Relaxed structures from a DFT study of RuCp2 adsorbed on Ru(10-15) precovered with 11.8 H per nm²

They can include metastable forms and reference structures, such as a clean host or a free molecule. Learned potentials proposed many of the starting structures, and made any amorphous part.

A slab (C10H30Ru101), relaxed in rev-vdW-DF2 with the first 50 atoms held:
141
Lattice="14.2115 0 0 -6.4626 11.9131 0 0 0 27.5" pbc="T T F"
Ru 7.378 0.919 6
Ru 6.086 3.301 6
Ru 4.793 5.684 6
Ru 3.501 8.067 6
Ru 2.208 10.449 6
Ru 0.273 0.148 6.134
Ru -1.02 2.53 6.134
Ru -2.312 4.913 6.134
Ru -3.605 7.296 6.134
Ru -4.897 9.678 6.134
Ru 4.793 1.058 6.803
Ru 3.501 3.441 6.803
Ru 2.208 5.824 6.803
Ru 0.916 8.206 6.803
Ru -0.377 10.589 6.803
Ru 11.899 0.287 6.937
Ru 10.607 2.67 6.937
Ru 9.314 5.053 6.937
Ru 8.022 7.435 6.937
Ru 6.729 9.818 6.937
Ru 2.208 1.198 7.607
Ru 0.916 3.581 7.607
Ru -0.377 5.963 7.607
Ru -1.669 8.346 7.607
Ru -2.962 10.729 7.607
Ru 9.314 0.427 7.741
Ru 8.022 2.81 7.741
Ru 6.729 5.192 7.741
Ru 5.437 7.575 7.741
Ru 4.144 9.957 7.741
Ru -0.377 1.338 8.41
Ru -1.669 3.72 8.41
Ru -2.962 6.103 8.41
Ru -4.254 8.485 8.41
Ru -5.547 10.868 8.41
Ru 6.729 0.567 8.544
Ru 5.437 2.949 8.544
Ru 4.144 5.332 8.544
Ru 2.852 7.714 8.544
Ru 1.559 10.097 8.544
Ru 11.25 1.477 9.214
Ru 9.957 3.86 9.214
Ru 8.665 6.242 9.214
Ru 7.372 8.625 9.214
Ru 6.08 11.008 9.214
Ru 4.144 0.706 9.348
Ru 2.852 3.089 9.348
Ru 1.559 5.471 9.348
Ru 0.267 7.854 9.348
Ru -1.026 10.237 9.348
Ru 8.657 1.621 10.004
Ru 7.369 3.99 9.999
Ru 6.069 6.381 10.009
Ru 4.786 8.768 10.011
Ru 3.497 11.145 10.005
Ru 1.554 0.846 10.123
Ru 0.263 3.222 10.122
Ru -1.031 5.606 10.127
Ru -2.325 7.996 10.117
Ru -3.61 10.364 10.117
Ru 6.069 1.754 10.775
Ru 4.784 4.133 10.774
Ru 3.49 6.514 10.78
Ru 2.184 8.899 10.771
Ru 0.894 11.287 10.782
Ru 13.17 0.973 10.935
Ru 11.878 3.357 10.932
Ru 10.583 5.761 10.93
Ru 9.3 8.119 10.921
Ru 8.001 10.502 10.945
Ru 3.488 1.874 11.607
Ru 2.195 4.261 11.607
Ru 0.887 6.672 11.608
Ru -0.393 9.027 11.63
Ru -1.695 11.42 11.641
Ru 10.552 1.111 11.705
Ru 9.283 3.507 11.71
Ru 7.987 5.846 11.685
Ru 6.694 8.303 11.713
Ru 5.411 10.637 11.73
Ru 0.888 2.004 12.402
Ru -0.419 4.407 12.398
Ru -1.68 6.744 12.422
Ru -3.041 9.152 12.416
Ru -4.304 11.567 12.366
Ru 7.968 1.227 12.479
Ru 5.43 6.005 12.527
Ru 4.08 8.421 12.492
Ru 2.809 10.75 12.499
Ru 6.727 3.62 12.56
H 2.486 2.886 13.007
H 1.288 5.319 13.026
Ru 11.179 4.548 13.145
H -1.373 8.479 13.083
H -2.694 10.863 13.112
Ru 12.53 2.201 13.175
Ru 9.858 6.87 13.18
Ru 8.63 9.35 13.188
H 4.43 10.157 13.245
Ru 7.392 11.671 13.17
Ru 5.433 1.392 13.292
Ru 4.174 3.791 13.294
Ru 2.898 6.196 13.327
Ru 1.576 8.561 13.299
Ru 0.311 10.952 13.316
H 10.966 1.462 13.441
H -0.829 5.732 13.594
H 1.292 0.677 13.662
H -0.115 2.983 13.686
H 4.479 6.979 13.819
H 1.921 11.777 13.809
H -2.758 6.405 13.874
Ru 7.411 7.089 13.882
H -4 8.562 13.895
H 12.753 0.83 14.212
C 8.345 3.438 14.261
H 8.526 2.365 14.45
H 11.842 3.266 14.35
H 5.947 0.167 14.482
H 4.604 2.474 14.458
C 9.488 4.374 14.51
H 3.435 4.923 14.485
H 2.085 7.301 14.487
H 0.733 9.63 14.471
C 7.133 4.051 14.743
C 8.867 5.655 14.998
H 6.361 3.472 15.248
C 7.431 5.412 15.22
C 7.302 10.535 15.192
H 10.138 3.963 15.306
C 8.338 9.528 15.376
C 6.039 9.895 15.431
H 5.071 10.387 15.371
H 7.497 11.576 15.497
C 6.25 8.552 15.739
H 9.439 6.209 15.751
C 7.673 8.28 15.751
H -4.883 9.793 15.755
H 5.467 7.847 16.021
H 6.936 5.732 16.144
H 8.131 7.599 16.472

A slab (C10H30Ru101), relaxed in rev-vdW-DF2 with the first 50 atoms held:
141
Lattice="14.2115 0 0 -6.4626 11.9131 0 0 0 27.5" pbc="T T F"
Ru 7.378 0.919 6
Ru 6.086 3.301 6
Ru 4.793 5.684 6
Ru 3.501 8.067 6
Ru 2.208 10.449 6
Ru 0.273 0.148 6.134
Ru -1.02 2.53 6.134
Ru -2.312 4.913 6.134
Ru -3.605 7.296 6.134
Ru -4.897 9.678 6.134
Ru 4.793 1.058 6.803
Ru 3.501 3.441 6.803
Ru 2.208 5.824 6.803
Ru 0.916 8.206 6.803
Ru -0.377 10.589 6.803
Ru 11.899 0.287 6.937
Ru 10.607 2.67 6.937
Ru 9.314 5.053 6.937
Ru 8.022 7.435 6.937
Ru 6.729 9.818 6.937
Ru 2.208 1.198 7.607
Ru 0.916 3.581 7.607
Ru -0.377 5.963 7.607
Ru -1.669 8.346 7.607
Ru -2.962 10.729 7.607
Ru 9.314 0.427 7.741
Ru 8.022 2.81 7.741
Ru 6.729 5.192 7.741
Ru 5.437 7.575 7.741
Ru 4.144 9.957 7.741
Ru -0.377 1.338 8.41
Ru -1.669 3.72 8.41
Ru -2.962 6.103 8.41
Ru -4.254 8.485 8.41
Ru -5.547 10.868 8.41
Ru 6.729 0.567 8.544
Ru 5.437 2.949 8.544
Ru 4.144 5.332 8.544
Ru 2.852 7.714 8.544
Ru 1.559 10.097 8.544
Ru 11.25 1.477 9.214
Ru 9.957 3.86 9.214
Ru 8.665 6.242 9.214
Ru 7.372 8.625 9.214
Ru 6.08 11.008 9.214
Ru 4.144 0.706 9.348
Ru 2.852 3.089 9.348
Ru 1.559 5.471 9.348
Ru 0.267 7.854 9.348
Ru -1.026 10.237 9.348
Ru 8.661 1.623 10.018
Ru 7.369 3.995 10.001
Ru 6.077 6.378 10.01
Ru 4.786 8.767 10.006
Ru 3.496 11.146 10.018
Ru 1.553 0.841 10.114
Ru 0.269 3.226 10.118
Ru -1.019 5.606 10.124
Ru -2.325 7.988 10.116
Ru -3.615 10.363 10.119
Ru 6.067 1.753 10.777
Ru 4.781 4.144 10.777
Ru 3.496 6.514 10.77
Ru 2.191 8.902 10.776
Ru 0.902 11.282 10.799
Ru 13.181 0.971 10.945
Ru 11.879 3.362 10.945
Ru 10.579 5.752 10.938
Ru 9.294 8.133 10.936
Ru 7.995 10.503 10.941
Ru 3.48 1.879 11.585
Ru 2.193 4.29 11.617
Ru 0.911 6.646 11.622
Ru -0.418 9.023 11.591
Ru -1.711 11.404 11.609
Ru 10.574 1.126 11.729
Ru 9.279 3.514 11.735
Ru 7.983 5.867 11.703
Ru 6.683 8.264 11.728
Ru 5.417 10.639 11.715
Ru 0.913 2.025 12.386
Ru -0.377 4.415 12.361
Ru -1.689 6.767 12.398
Ru -3.027 9.125 12.406
Ru -4.273 11.575 12.388
Ru 7.95 1.264 12.492
Ru 6.698 3.621 12.547
Ru 5.404 6.021 12.511
Ru 4.087 8.383 12.472
Ru 2.804 10.74 12.557
H 2.413 3.022 13.045
H -0.093 7.577 13.028
H -1.405 10.148 13.042
H 3.742 0.479 13.067
H 9.612 0.518 13.149
Ru 11.247 4.569 13.129
Ru 9.908 6.89 13.13
Ru 7.365 11.721 13.147
Ru 12.63 2.221 13.182
Ru 8.612 9.338 13.214
H 4.419 10.17 13.221
Ru 5.426 1.384 13.29
Ru 4.157 3.813 13.29
Ru 2.908 6.186 13.289
Ru 1.573 8.524 13.306
Ru 0.282 10.919 13.345
H 11.071 1.533 13.427
H -1.361 5.454 13.624
H -3.976 10.189 13.611
H 1.261 0.638 13.659
H -0.04 3.009 13.698
H -2.668 7.764 13.653
Ru 7.445 7.046 13.999
C 8.309 3.278 14.109
H 1.866 11.004 14.113
H 12.831 0.895 14.296
H 11.91 3.283 14.333
C 9.497 4.184 14.336
H 8.463 2.204 14.379
H 4.595 2.485 14.438
H 0.496 9.503 14.405
H 6.135 0.26 14.505
H 3.647 5.059 14.489
H 2.294 7.372 14.495
C 7.145 3.919 14.7
H 5.171 9.12 14.764
C 7.281 9.971 14.832
C 8.929 5.465 14.88
C 6.219 8.944 14.997
H 10.117 3.723 15.13
H 7.016 11.034 15.081
H 6.403 3.338 15.247
C 7.52 5.24 15.212
C 8.473 9.389 15.429
H 9.575 5.977 15.601
H -4.901 9.966 15.82
C 6.672 7.928 15.862
C 8.095 8.088 15.96
H 7.121 5.503 16.195
H 6.038 7.227 16.4
H 8.736 7.509 16.623

A slab (C10H30Ru101), relaxed in rev-vdW-DF2 with the first 50 atoms held:
141
Lattice="14.2115 0 0 -6.4626 11.9131 0 0 0 27.5" pbc="T T F"
Ru 7.378 0.919 6
Ru 6.086 3.301 6
Ru 4.793 5.684 6
Ru 3.501 8.067 6
Ru 2.208 10.449 6
Ru 0.273 0.148 6.134
Ru -1.02 2.53 6.134
Ru -2.312 4.913 6.134
Ru -3.605 7.296 6.134
Ru -4.897 9.678 6.134
Ru 4.793 1.058 6.803
Ru 3.501 3.441 6.803
Ru 2.208 5.824 6.803
Ru 0.916 8.206 6.803
Ru -0.377 10.589 6.803
Ru 11.899 0.287 6.937
Ru 10.607 2.67 6.937
Ru 9.314 5.053 6.937
Ru 8.022 7.435 6.937
Ru 6.729 9.818 6.937
Ru 2.208 1.198 7.607
Ru 0.916 3.581 7.607
Ru -0.377 5.963 7.607
Ru -1.669 8.346 7.607
Ru -2.962 10.729 7.607
Ru 9.314 0.427 7.741
Ru 8.022 2.81 7.741
Ru 6.729 5.192 7.741
Ru 5.437 7.575 7.741
Ru 4.144 9.957 7.741
Ru -0.377 1.338 8.41
Ru -1.669 3.72 8.41
Ru -2.962 6.103 8.41
Ru -4.254 8.485 8.41
Ru -5.547 10.868 8.41
Ru 6.729 0.567 8.544
Ru 5.437 2.949 8.544
Ru 4.144 5.332 8.544
Ru 2.852 7.714 8.544
Ru 1.559 10.097 8.544
Ru 11.25 1.477 9.214
Ru 9.957 3.86 9.214
Ru 8.665 6.242 9.214
Ru 7.372 8.625 9.214
Ru 6.08 11.008 9.214
Ru 4.144 0.706 9.348
Ru 2.852 3.089 9.348
Ru 1.559 5.471 9.348
Ru 0.267 7.854 9.348
Ru -1.026 10.237 9.348
Ru 8.657 1.62 10.014
Ru 7.37 3.99 10
Ru 6.069 6.381 10.009
Ru 4.785 8.769 10.01
Ru 3.497 11.147 10.015
Ru 1.556 0.846 10.121
Ru 0.265 3.222 10.12
Ru -1.03 5.608 10.125
Ru -2.325 7.998 10.115
Ru -3.609 10.363 10.116
Ru 6.065 1.756 10.773
Ru 4.787 4.133 10.774
Ru 3.491 6.515 10.778
Ru 2.186 8.895 10.765
Ru 0.894 11.285 10.781
Ru 13.168 0.976 10.94
Ru 11.88 3.356 10.939
Ru 10.583 5.76 10.931
Ru 9.299 8.119 10.921
Ru 7.999 10.504 10.945
Ru 3.487 1.878 11.601
Ru 2.2 4.265 11.603
Ru 0.89 6.671 11.603
Ru -0.387 9.029 11.633
Ru -1.69 11.423 11.641
Ru 10.554 1.116 11.741
Ru 9.284 3.516 11.712
Ru 7.987 5.847 11.685
Ru 6.693 8.305 11.712
Ru 5.42 10.631 11.73
Ru 0.908 2.006 12.397
Ru -0.406 4.425 12.394
Ru -1.679 6.749 12.42
Ru -3.037 9.157 12.414
Ru -4.299 11.565 12.363
Ru 7.94 1.21 12.483
Ru 5.429 6.005 12.527
Ru 4.085 8.422 12.49
Ru 2.782 10.739 12.51
Ru 6.732 3.625 12.561
H 2.492 2.886 13.013
H 1.284 5.32 13.03
Ru 11.186 4.554 13.147
H -1.371 8.488 13.089
H -2.688 10.86 13.121
H 9.53 0.506 13.222
Ru 12.582 2.233 13.179
Ru 9.859 6.873 13.18
Ru 8.633 9.355 13.188
H 4.417 10.142 13.236
Ru 7.4 11.679 13.169
Ru 5.444 1.381 13.29
Ru 4.175 3.792 13.294
Ru 2.897 6.197 13.328
Ru 1.574 8.575 13.299
Ru 0.293 10.944 13.303
H 11.047 1.547 13.463
H -0.838 5.729 13.596
H 1.301 0.683 13.66
H -0.07 3.002 13.698
H 4.474 6.985 13.818
H -2.758 6.414 13.875
Ru 7.412 7.098 13.88
H -4.001 8.564 13.893
H 12.748 0.838 14.197
C 8.341 3.449 14.274
H 11.86 3.275 14.353
H 6.142 0.263 14.5
H 8.514 2.376 14.465
H 4.622 2.481 14.452
C 9.487 4.383 14.513
H 3.434 4.923 14.486
H 2.098 7.31 14.483
H 0.877 9.721 14.497
C 7.132 4.067 14.749
C 8.869 5.668 14.998
H 6.353 3.493 15.249
C 7.432 5.429 15.222
C 7.306 10.548 15.19
H 10.141 3.976 15.307
C 8.335 9.534 15.375
C 6.039 9.916 15.428
H 5.074 10.415 15.367
H 7.508 11.589 15.491
H 9.441 6.223 15.75
C 7.662 8.291 15.75
C 6.241 8.572 15.735
H -4.885 9.793 15.756
H 5.452 7.872 16.011
H 6.938 5.75 16.147
H 8.115 7.61 16.474

A slab (C10H30Ru101), relaxed in rev-vdW-DF2 with the first 50 atoms held:
141
Lattice="14.2115 0 0 -6.4626 11.9131 0 0 0 27.5" pbc="T T F"
Ru 7.378 0.919 6
Ru 6.086 3.301 6
Ru 4.793 5.684 6
Ru 3.501 8.067 6
Ru 2.208 10.449 6
Ru 0.273 0.148 6.134
Ru -1.02 2.53 6.134
Ru -2.312 4.913 6.134
Ru -3.605 7.296 6.134
Ru -4.897 9.678 6.134
Ru 4.793 1.058 6.803
Ru 3.501 3.441 6.803
Ru 2.208 5.824 6.803
Ru 0.916 8.206 6.803
Ru -0.377 10.589 6.803
Ru 11.899 0.287 6.937
Ru 10.607 2.67 6.937
Ru 9.314 5.053 6.937
Ru 8.022 7.435 6.937
Ru 6.729 9.818 6.937
Ru 2.208 1.198 7.607
Ru 0.916 3.581 7.607
Ru -0.377 5.963 7.607
Ru -1.669 8.346 7.607
Ru -2.962 10.729 7.607
Ru 9.314 0.427 7.741
Ru 8.022 2.81 7.741
Ru 6.729 5.192 7.741
Ru 5.437 7.575 7.741
Ru 4.144 9.957 7.741
Ru -0.377 1.338 8.41
Ru -1.669 3.72 8.41
Ru -2.962 6.103 8.41
Ru -4.254 8.485 8.41
Ru -5.547 10.868 8.41
Ru 6.729 0.567 8.544
Ru 5.437 2.949 8.544
Ru 4.144 5.332 8.544
Ru 2.852 7.714 8.544
Ru 1.559 10.097 8.544
Ru 11.25 1.477 9.214
Ru 9.957 3.86 9.214
Ru 8.665 6.242 9.214
Ru 7.372 8.625 9.214
Ru 6.08 11.008 9.214
Ru 4.144 0.706 9.348
Ru 2.852 3.089 9.348
Ru 1.559 5.471 9.348
Ru 0.267 7.854 9.348
Ru -1.026 10.237 9.348
Ru 8.662 1.628 10.02
Ru 7.373 3.996 10.002
Ru 6.074 6.374 10.011
Ru 4.787 8.766 10.008
Ru 3.495 11.15 10.017
Ru 1.558 0.84 10.116
Ru 0.266 3.223 10.119
Ru -1.026 5.6 10.112
Ru -2.324 7.995 10.116
Ru -3.608 10.361 10.118
Ru 6.064 1.754 10.77
Ru 4.782 4.139 10.772
Ru 3.493 6.514 10.779
Ru 2.187 8.898 10.767
Ru 0.898 11.287 10.78
Ru 13.175 0.976 10.942
Ru 11.877 3.363 10.942
Ru 10.58 5.755 10.934
Ru 9.293 8.136 10.937
Ru 7.993 10.5 10.936
Ru 3.485 1.872 11.595
Ru 2.196 4.269 11.598
Ru 0.897 6.652 11.597
Ru -0.418 9.045 11.61
Ru -1.69 11.424 11.641
Ru 10.563 1.113 11.742
Ru 9.275 3.515 11.743
Ru 7.979 5.87 11.72
Ru 6.683 8.269 11.726
Ru 5.412 10.636 11.713
Ru 0.927 2.004 12.385
Ru -0.387 4.413 12.386
Ru -1.679 6.773 12.389
Ru -3.008 9.145 12.419
Ru -4.292 11.562 12.351
Ru 7.938 1.222 12.492
Ru 6.699 3.617 12.544
Ru 5.431 6.005 12.532
Ru 4.075 8.425 12.476
Ru 2.781 10.744 12.508
H 2.486 2.883 13.024
H -0.183 7.747 13.028
Ru 11.238 4.577 13.127
H 1.237 5.348 13.073
Ru 9.921 6.888 13.145
H -2.66 10.84 13.118
Ru 7.38 11.718 13.136
H 9.536 0.505 13.209
Ru 12.628 2.207 13.177
Ru 8.569 9.373 13.243
H 4.405 10.183 13.222
Ru 5.425 1.377 13.29
Ru 4.159 3.788 13.293
Ru 2.884 6.187 13.329
Ru 1.562 8.58 13.302
Ru 0.282 10.944 13.297
H 11.093 1.495 13.45
H -1.365 5.46 13.63
H -2.552 7.717 13.634
H 1.274 0.635 13.666
H -0.043 3.007 13.688
H 4.451 6.914 13.826
H -4.097 8.835 13.864
Ru 7.45 7.053 14.013
C 8.326 3.292 14.108
H 12.868 0.918 14.313
H 11.893 3.284 14.31
H 8.477 2.216 14.364
H 4.58 2.47 14.447
C 9.513 4.192 14.353
H 6.136 0.261 14.496
H 3.408 4.913 14.489
H 2.14 7.338 14.485
H 0.914 9.746 14.5
C 7.157 3.931 14.69
H 5.134 9.031 14.775
C 7.201 9.972 14.833
C 8.947 5.476 14.895
C 6.19 8.896 14.997
H 10.125 3.722 15.147
H 6.876 11.022 15.052
H 6.418 3.349 15.24
C 7.532 5.251 15.211
C 8.419 9.461 15.433
H 9.582 5.981 15.63
H -5.001 10.09 15.843
C 6.688 7.915 15.882
C 8.104 8.131 15.96
H 7.135 5.499 16.199
H 6.087 7.206 16.447
H 8.777 7.581 16.616

A slab (C10H30Ru101, net moment 0.1 μB), relaxed in rev-vdW-DF2 with the first 50 atoms held:
141
Lattice="14.2115 0 0 -6.4626 11.9131 0 0 0 27.5" pbc="T T F"
Ru 7.378 0.919 6
Ru 6.086 3.301 6
Ru 4.793 5.684 6
Ru 3.501 8.067 6
Ru 2.208 10.449 6
Ru 0.273 0.148 6.134
Ru -1.02 2.53 6.134
Ru -2.312 4.913 6.134
Ru -3.605 7.296 6.134
Ru -4.897 9.678 6.134
Ru 4.793 1.058 6.803
Ru 3.501 3.441 6.803
Ru 2.208 5.824 6.803
Ru 0.916 8.206 6.803
Ru -0.377 10.589 6.803
Ru 11.899 0.287 6.937
Ru 10.607 2.67 6.937
Ru 9.314 5.053 6.937
Ru 8.022 7.435 6.937
Ru 6.729 9.818 6.937
Ru 2.208 1.198 7.607
Ru 0.916 3.581 7.607
Ru -0.377 5.963 7.607
Ru -1.669 8.346 7.607
Ru -2.962 10.729 7.607
Ru 9.314 0.427 7.741
Ru 8.022 2.81 7.741
Ru 6.729 5.192 7.741
Ru 5.437 7.575 7.741
Ru 4.144 9.957 7.741
Ru -0.377 1.338 8.41
Ru -1.669 3.72 8.41
Ru -2.962 6.103 8.41
Ru -4.254 8.485 8.41
Ru -5.547 10.868 8.41
Ru 6.729 0.567 8.544
Ru 5.437 2.949 8.544
Ru 4.144 5.332 8.544
Ru 2.852 7.714 8.544
Ru 1.559 10.097 8.544
Ru 11.25 1.477 9.214
Ru 9.957 3.86 9.214
Ru 8.665 6.242 9.214
Ru 7.372 8.625 9.214
Ru 6.08 11.008 9.214
Ru 4.144 0.706 9.348
Ru 2.852 3.089 9.348
Ru 1.559 5.471 9.348
Ru 0.267 7.854 9.348
Ru -1.026 10.237 9.348
Ru 8.666 1.618 10.018
Ru 7.371 4.001 10.019
Ru 6.08 6.38 10.021
Ru 4.789 8.766 10.019
Ru 3.496 11.148 10.021
Ru 1.564 0.846 10.119
Ru 0.271 3.23 10.12
Ru -1.023 5.616 10.117
Ru -2.319 7.992 10.111
Ru -3.604 10.373 10.117
Ru 6.066 1.75 10.764
Ru 4.773 4.132 10.766
Ru 3.481 6.515 10.766
Ru 2.187 8.897 10.769
Ru 0.895 11.28 10.768
Ru 13.172 0.979 10.949
Ru 11.879 3.359 10.949
Ru 10.58 5.739 10.94
Ru 9.285 8.126 10.939
Ru 8 10.511 10.948
Ru 3.486 1.893 11.62
Ru 2.196 4.275 11.62
Ru 0.908 6.655 11.621
Ru -0.379 9.048 11.636
Ru -1.684 11.43 11.621
Ru 10.585 1.12 11.729
Ru 9.286 3.499 11.732
Ru 8.003 5.882 11.723
Ru 6.702 8.257 11.733
Ru 5.414 10.645 11.733
Ru 0.889 2.025 12.377
Ru -0.395 4.414 12.376
Ru -1.726 6.772 12.375
Ru -3.021 9.159 12.374
Ru -4.274 11.558 12.377
Ru 7.958 1.236 12.509
Ru 6.662 3.616 12.509
Ru 5.373 5.998 12.511
Ru 4.084 8.385 12.509
Ru 2.798 10.766 12.509
Ru 12.571 2.196 13.149
Ru 11.276 4.592 13.145
Ru 9.987 6.962 13.148
H -1.376 8.504 13.097
Ru 8.699 9.329 13.144
Ru 7.398 11.724 13.149
H 9.589 0.573 13.224
H 8.294 2.953 13.244
H 6.993 5.344 13.231
H 5.709 7.722 13.246
H 4.423 10.111 13.246
Ru 5.441 1.408 13.286
Ru 4.146 3.791 13.285
Ru 2.859 6.173 13.285
Ru 1.59 8.559 13.292
Ru 0.285 10.963 13.293
H 1.28 0.682 13.644
H -0.02 3.08 13.644
H -1.342 5.461 13.67
H -3.91 10.19 13.669
H 12.642 0.694 14.162
H 11.389 3.099 14.178
H 10.14 5.5 14.213
H 8.814 7.86 14.199
H 7.485 10.225 14.16
H 6.024 0.197 14.485
H 4.686 2.54 14.465
H 3.441 4.948 14.474
H 2.184 7.337 14.481
H 0.956 9.775 14.472
H 8.169 4.59 15.109
H 10.067 1.401 15.158
H 7.894 0.195 16.245
C 9.85 1.305 16.218
C 7.999 4.489 16.178
H 6.043 3.384 16.281
C 8.702 0.671 16.795
C 6.878 3.85 16.8
H 9.804 5.501 17.055
H 11.611 2.331 17.166
C 8.869 4.97 17.21
C 10.668 1.802 17.283
Ru 8.713 2.789 17.371
C 8.811 0.775 18.221
C 7.054 3.935 18.22
C 10.027 1.475 18.523
C 8.284 4.628 18.473
H 8.099 0.389 18.946
H 6.372 3.547 18.972
H 10.398 1.71 19.517
H 8.698 4.856 19.452

A slab (C10H30Ru101), relaxed in rev-vdW-DF2 with the first 50 atoms held:
141
Lattice="14.2115 0 0 -6.4626 11.9131 0 0 0 27.5" pbc="T T F"
Ru 7.378 0.919 6
Ru 6.086 3.301 6
Ru 4.793 5.684 6
Ru 3.501 8.067 6
Ru 2.208 10.449 6
Ru 0.273 0.148 6.134
Ru -1.02 2.53 6.134
Ru -2.312 4.913 6.134
Ru -3.605 7.296 6.134
Ru -4.897 9.678 6.134
Ru 4.793 1.058 6.803
Ru 3.501 3.441 6.803
Ru 2.208 5.824 6.803
Ru 0.916 8.206 6.803
Ru -0.377 10.589 6.803
Ru 11.899 0.287 6.937
Ru 10.607 2.67 6.937
Ru 9.314 5.053 6.937
Ru 8.022 7.435 6.937
Ru 6.729 9.818 6.937
Ru 2.208 1.198 7.607
Ru 0.916 3.581 7.607
Ru -0.377 5.963 7.607
Ru -1.669 8.346 7.607
Ru -2.962 10.729 7.607
Ru 9.314 0.427 7.741
Ru 8.022 2.81 7.741
Ru 6.729 5.192 7.741
Ru 5.437 7.575 7.741
Ru 4.144 9.957 7.741
Ru -0.377 1.338 8.41
Ru -1.669 3.72 8.41
Ru -2.962 6.103 8.41
Ru -4.254 8.485 8.41
Ru -5.547 10.868 8.41
Ru 6.729 0.567 8.544
Ru 5.437 2.949 8.544
Ru 4.144 5.332 8.544
Ru 2.852 7.714 8.544
Ru 1.559 10.097 8.544
Ru 11.25 1.477 9.214
Ru 9.957 3.86 9.214
Ru 8.665 6.242 9.214
Ru 7.372 8.625 9.214
Ru 6.08 11.008 9.214
Ru 4.144 0.706 9.348
Ru 2.852 3.089 9.348
Ru 1.559 5.471 9.348
Ru 0.267 7.854 9.348
Ru -1.026 10.237 9.348
Ru 8.664 1.612 10.009
Ru 7.368 4.002 10.021
Ru 6.083 6.381 10.006
Ru 4.783 8.764 10.012
Ru 3.492 11.151 10.003
Ru 1.571 0.824 10.143
Ru 0.275 3.23 10.125
Ru -1.02 5.612 10.116
Ru -2.317 8.001 10.138
Ru -3.617 10.384 10.122
Ru 6.061 1.748 10.79
Ru 4.772 4.133 10.764
Ru 3.484 6.52 10.761
Ru 2.185 8.906 10.814
Ru 0.909 11.279 10.807
Ru 13.168 0.972 10.923
Ru 11.872 3.375 10.945
Ru 10.589 5.734 10.945
Ru 9.288 8.131 10.922
Ru 8.005 10.516 10.941
Ru 3.477 1.914 11.621
Ru 2.186 4.282 11.617
Ru 0.914 6.648 11.602
Ru -0.421 9.036 11.589
Ru -1.678 11.436 11.636
Ru 10.572 1.108 11.73
Ru 9.274 3.491 11.731
Ru 7.993 5.884 11.724
Ru 6.689 8.266 11.713
Ru 5.414 10.633 11.701
Ru 0.827 2.048 12.355
Ru -0.375 4.409 12.364
Ru -1.676 6.786 12.379
Ru -3.021 9.161 12.383
Ru 7.957 1.25 12.538
Ru 6.655 3.665 12.506
Ru 5.375 5.999 12.504
Ru 4.111 8.368 12.503
Ru 2.883 10.782 12.524
Ru -4.249 11.513 12.565
H 0.001 7.574 13.021
H 2.479 1.417 13.062
Ru 12.552 2.231 13.108
Ru 9.998 6.939 13.107
H 8.242 2.953 13.21
Ru 11.309 4.589 13.203
Ru 8.632 9.292 13.158
H 4.525 10.143 13.214
Ru 7.355 11.724 13.158
H 9.578 0.606 13.268
Ru 5.425 1.437 13.278
Ru 4.151 3.826 13.291
H 6.995 5.354 13.267
Ru 2.89 6.14 13.275
H 5.716 7.707 13.257
Ru 0.219 10.932 13.332
H 9.807 3.785 13.427
Ru 1.549 8.601 13.363
H -2.65 7.823 13.616
H -0.006 3.068 13.667
H -1.355 5.434 13.684
H 12.351 0.619 13.825
H 8.583 7.647 13.92
H 7.043 0.866 14.019
H 2.672 9.735 14.051
Ru -2.219 11.076 14.179
H 11.566 3.182 14.3
H 10.261 5.58 14.285
H 2.253 7.36 14.431
H 4.752 2.631 14.476
H 3.445 4.951 14.513
C -4.55 11.266 14.766
C 0.685 0.172 15.013
C 0.168 9.608 15.087
C -4.946 9.87 15.107
H 0.736 1.224 15.292
H -1.728 8.397 15.329
H 0.905 8.778 15.29
C 7.847 9.847 15.307
C 7.35 11.201 15.323
H -3.638 11.747 15.28
C -1.262 9.377 15.39
H -4.263 9.13 15.523
C 0.458 10.961 15.53
H 7.278 8.991 15.668
H 1.452 11.336 15.772
H 6.409 11.492 15.785
C -0.766 11.501 16.104
C -1.731 10.458 16.199
H 5.62 0.564 16.578
H -2.618 10.458 16.831
